Calculated properties

WMo2S6 (Cm) by PBE+D3(BJ) -> average interlayer spacing 5.997 Å
In₃Ga₃S₂Se₄ (Cm) by r²SCAN+D3(BJ) -> average interlayer spacing 8.241 Å
SnGeS₂Se₂ (Pm) by PBE+D3(BJ) -> average interlayer spacing 5.868 Å
SnGeBi₄Te₈ (C2/m) by rVV10 -> average interlayer spacing 14.01 Å
SnCuO₂ (Cm) by rVV10 -> average interlayer spacing 9.693 Å
W2MoS5Se (Cm) by PBE+D3(BJ) -> average interlayer spacing 6.084 Å
WMoTe₄ (Cm) by PBE+D3(BJ) -> average interlayer spacing 6.857 Å
AgF₂ (argentic fluoride) (P2₁/c) by PBE+D3(BJ) -> average interlayer spacing 3.027 Å
WSeS (tungsten sulfide selenide) (C2/m) by r²SCAN+D3(BJ) -> average interlayer spacing 6.426 Å
WVS4 (C2/m) by PBE+D3(BJ) -> average interlayer spacing 5.902 Å
PbSnI4 (P2/m) by PBE+D3(BJ) -> average interlayer spacing 6.964 Å
HfTiSe₄ (C2/m) by PBE+D3(BJ) -> average interlayer spacing 5.970 Å
Sb₂SeTe₂ (Pm) by PBE+D3(BJ) -> average interlayer spacing 9.768 Å
HfZr₂VSe₈ (C2/m) by PBE+D3(BJ) -> average interlayer spacing 5.974 Å
Sn₃S₄Se₂ (Cm) by PBE+D3(BJ) -> average interlayer spacing 5.888 Å
Bi₄Sb₂Te₉ (C2/m) by r²SCAN+D3(BJ) -> average interlayer spacing 10.50 Å
W₃S₄Se₂ (Cm) by r²SCAN+D3(BJ) -> average interlayer spacing 6.315 Å
YNbSe₄ (P2/m) by PBE+D3(BJ) -> average interlayer spacing 5.874 Å
BiSbSeTe₂ (C2/m) by PBE+D3(BJ) -> average interlayer spacing 9.805 Å
monoclinic indium(II) selenide by PBE+D3(BJ) -> average interlayer spacing 4.204 Å
W₂Se₃S (Cm) by PBE+D3(BJ) -> average interlayer spacing 6.338 Å
TiSnS₄ (C2/m) by PBE+D3(BJ) -> average interlayer spacing 5.585 Å
ZrPtS2Se2 (Pm) by r²SCAN+D3(BJ) -> average interlayer spacing 5.950 Å
Sb₄Se₃Te₃ (Pm) by PBE+D3(BJ) -> average interlayer spacing 9.687 Å
W2S3Se (Pm) by PBE+D3(BJ) -> average interlayer spacing 6.139 Å
Sn₂GeSe₆ (C2/m) by r²SCAN+D3(BJ) -> average interlayer spacing 6.215 Å
PtPdTe2Se2 (Pm) by PBE+D3(BJ) -> average interlayer spacing 4.874 Å
Cd₂In₂O₅ (P3̄m1), 2D form, number of layers: 2 by PBE+D3(BJ) (remark: doubtful) -> average interlayer spacing 12.55 Å
WMoSe₂Te₂ (Pm) by rev-vdW-DF2 -> average interlayer spacing 6.961 Å
MoReSe₄ (Cm) by rev-vdW-DF2 -> average interlayer spacing 6.539 Å
TiSbSe₂Te₂ (Pm) by PBE+D3(BJ) -> average interlayer spacing 6.026 Å
Sn₄Se₃S₅ (Cm) by PBE+D3(BJ) -> average interlayer spacing 5.888 Å